Simulation summary

Cl-terminated Si0.5Ge0.5(100)-(2×1) (one Cl per dimer atom), recoil ejection of SiCl from the surface, kick 25° from the outward normal at a random open azimuth to the group SiCl as a whole, which has 3 Si-Ge bonds to the surface and whose Si lies 2.03 Å below the highest atom, 1.22 nm² cell at 0 K
functional: r2SCAN molecular dynamics
remark: not checked against measurements
outward kinetic energy left to the SiCl once it has escaped (estimated after a recoil of 7.851 eV): 0.36 eV
outward kinetic energy left to the SiCl once it has escaped (estimated after a recoil of 8.998 eV): 1.51 eV